DFT results

Crystal	Space group	System	Theory	Remark	Result
C15 LuNi2	-	neutral vacant lutetium site (Va_Lu), Lu-rich	r2SCAN meta-GGA	-	energy of formation 1.05 eV
wurtzite AlN	P63mc	C on N's site next to interstitial H	r2SCAN meta-GGA	C_N–H_i(+4) may not be converged	metastable (4+/3+) transition level above the valence band -0.23 eV
Rb3Ac2BiS6	C2/m	nitrogen on the sulfur site (N_S), on the 8j site with fractional coordinates 0.23, 0.34, 0.71	HSE06 hybrid DFT	-	(3+/2+) triple donor level above the valence band 0.59 eV; (3+/2+) triple donor level below the conduction band 3.17 eV
zinc blende gallium(III) arsenide	-	migration of the copper interstitial, +1 charge state	HSE06 hybrid DFT	-	migration barrier for 3D percolation 0.21 eV
orthorhombic copper zinc silicon selenide	-	phosphorus on the silicon site (P_Si)	r2SCAN with HSE06 band edges	-	(+/0) donor level above the valence band 0.85 eV; (+/0) donor level below the conduction band 0.83 eV; (0/-) acceptor level above the valence band 1.23 eV; (0/-) acceptor level below the conduction band 0.45 eV
MoAl5	P321	(0001)-oriented surface, top layer 3 Al, then MoAl2, 3 Al, MoAl2, 3 Al, MoAl2, 3 Al, MoAl2, 3 Al, MoAl2, 3 Al and Al	r2SCAN meta-GGA	-	work function Φ 4.27 eV
beta-lutetium pyrosilicate	-	oxygen self-interstitial (O_i), in the growth regime where the defect forms most readily	r2SCAN with HSE06 band edges	further charges may be stable	formation energy (EF = Eg/2) 1.43 eV
chalcopyrite MgSnSb2	-	vacant magnesium site (Va_Mg), in the growth regime where the defect forms most readily	r2SCAN+rVV10 with HSE06 band edges	-	formation energy at the VBM for charge state +2 1.92 eV; formation energy at the VBM for charge state +1 1.70 eV; formation energy at the VBM for charge state 0 1.66 eV; formation energy at the VBM for charge state -2 2.34 eV
CuMg2GaS4	I-42m	cobalt on the magnesium site (Co_Mg)	r2SCAN with HSE06 band edges	further charges may be stable	zero-phonon line energy E_ZPL for capture of a hole by the defect with charge -1 2.49 eV; Franck-Condon shift dFC for capture of a hole by a center of charge -1 0.24 eV; ⟨ħω⟩ (h⁺ capture, initial q = -1) 30 meV; lower-bound Huang-Rhys factor for capture of a hole by the defect with charge -1 8.1; classical barrier for nonradiative hole capture in charge state -1 5.24 eV; emission maximum assuming radiative hole capture by a center of charge -1 2.25 eV
Li5La5Si4N12	P-4b2	chromium on the lithium site (Cr_Li), Wyckoff 2c, x = 0, y = 0.5, z = 0, in the chemical potential limit that most favors the defect	r2SCAN with HSE06 band edges	-	formation energy at the VBM for charge state +5 -4.48 eV; formation energy at the VBM for charge state +4 -4.45 eV; formation energy at the VBM for charge state +3 -4.15 eV; formation energy at the VBM for charge state +2 -2.92 eV; formation energy at the VBM for charge state +1 -1.15 eV; formation energy at the VBM for charge state 0 1.26 eV
Ti2TaS6	P-31m	-	r2SCAN+rVV10	-	nearest-neighbour Ti–S distance 2.43 Å; nearest-neighbour Ta–S distance 2.44 Å
NaGdO2	I4_1/amd	(101)-oriented surface, top layer Na, then O, from the bulk band edges	HSE06 hybrid DFT	-	electron affinity χ 0.09 eV
A-lanthana	-	germanium-nitrogen pair (Ge_La–N_O)	HSE06 hybrid DFT	some electrons of Ge_La–N_O(-4) may be the host's own	net magnetic moment of the defect with charge -4 0 Bohr magnetons
anti-CdCl2-type caesium oxide	R-3m	oxygen self-interstitial (O_i), in the growth regime where the defect forms most readily	r2SCAN+rVV10 with HSE06 band edges	further charges may be stable	formation energy at the VBM for charge state 0 0.29 eV; formation energy at the VBM for charge state -1 1.96 eV; formation energy at the VBM for charge state -2 3.70 eV
BaSrZn2O2Se2	P3m1	La on Sr's site	HSE06 hybrid DFT	-	(+/0) donor level above the valence band 3.11 eV; (+/0) donor level below the conduction band 0.03 eV
WCo3	Pmmn	(100) surface, ending in WCo3 over WCo3	r2SCAN meta-GGA	-	vertical relaxation of surface tungsten (negative towards the centre of the slab) -0.15 Å; vertical relaxation of surface cobalt (negative towards the centre of the slab) 0.01 Å
ordered InAs0.75P0.25	Pmm2	vacant phosphorus site (Va_P)	DD-RSH-CAM	further charges may be stable	(3+/+) transition level above the valence band 0.14 eV; (3+/+) transition level below the conduction band 0.56 eV; (+/-) transition level above the valence band 0.63 eV; (+/-) transition level below the conduction band 0.07 eV
magnesium silicon phosphide (MgSiP2)	Pna2_1	arsenic on the silicon site (As_Si)	HSE06 hybrid DFT	-	(+/0) donor level above the valence band 1.56 eV; (+/0) donor level below the conduction band 0.98 eV; (0/-) acceptor level above the valence band 1.95 eV; (0/-) acceptor level below the conduction band 0.60 eV
Sc6Bi5Te	C2/m	(131)-oriented surface, top layer Sc6Bi5Te, then Sc6Bi5Te	r2SCAN+rVV10	-	vertical relaxation of surface scandium (negative towards the centre of the slab) -0.21 Å; vertical relaxation of surface bismuth (negative towards the centre of the slab) 0.21 Å; vertical relaxation of surface tellurium (negative towards the centre of the slab) 0.10 Å
Y3Ag2Au	P4/mmm	(100)-oriented surface, top layer Ag2Au, then 3 Y	r2SCAN meta-GGA	-	work function Φ 4.09 eV
monoclinic zirconium dioxide	-	aluminum-lanthanum pair (Al_Zr–La_Zr)	r2SCAN meta-GGA	-	E_rel (lowest found at r = 4.56 Å, q = -2, zero at the nearest pair) 0.56 eV
MnAl2Si	P6_3/mmc	(0001)-oriented surface, top layer Al, then MnSi	r2SCAN meta-GGA	-	local magnetic moment of the topmost Mn atoms 1.43 Bohr magnetons
potassium tetrachloroplatinate(II) (K2PtCl4)	P4/mmm	migration of the chlorine interstitial, ion charge: -1, path: the easiest	r2SCAN+rVV10 on a learned potential's paths	-	diffusion barrier 0.94 eV
LiNbO3-type zinc metastannate	R3c	aluminum on the zinc site (Al_Zn)	r2SCAN with HSE06 band edges	-	(+/0) donor level above the valence band 3.13 eV; (+/0) donor level below the conduction band 0.01 eV